DFT results

tellurantimony (antimony telluride), phosphorus substitutional on tellurium, at the 6c position, 3 × Sb at ⟨d⟩ = 3.00 Å by r2SCAN+rVV10 -> Bader charge of the P atom in charge state -1 -0.64 e
gaseous ZnHBr, name: bromohydridozinc by ωB97M-V//ωB97X-D3(BJ) (remark: not checked against measurements) -> IP_vert 10.63 eV, adiabatic ionization energy (AIE) 10.45 eV, adiabatic electron affinity EA_ad 0.35 eV, vertical photodetachment energy of the anion 1.42 eV
layer of I adatoms on the (0001) surface of Ti5Si3 with mixed Si-Ti termination, lateral cell area: 1.44 nm² by RPBE//rev-vdW-DF2 (remark: not checked against measurements; its magnetic state may differ from rev-vdW-DF2's; the program warned about an electronic state) -> average formation energy per adsorbate with respect to I2 gas, 0.7 adsorbates/nm² -2.40 eV, average formation energy per adsorbate with respect to I2 gas, 1.4 adsorbates/nm² -2.39 eV, average formation energy per adsorbate with respect to I2 gas, 3.5 adsorbates/nm² -1.73 eV, average formation energy per adsorbate with respect to I2 gas, 5.6 adsorbates/nm² -1.26 eV, average formation energy per adsorbate with respect to I2 gas, 6.9 adsorbates/nm² -0.99 eV
NO adlayer on the Si-terminated C49-TiSi2(021) surface (a < c < b), lateral cell area: 1.36 nm² by r2SCAN+rVV10//rev-vdW-DF2 (remark: not checked against measurements; the surface itself rearranges; at best metastable in rev-vdW-DF2) -> average E_ads at 0.7 adsorbates/nm², negative for exothermic adsorption -2.70 eV, average E_ads at 7.4 adsorbates/nm², negative for exothermic adsorption -2.40 eV, average E_ads at 8.8 adsorbates/nm², negative for exothermic adsorption -2.30 eV